[DFT (LDA)] MnCoAs2P2 (P2/m), 1 + 1 superlattice: net magnetic moment = 0.11 μB per atom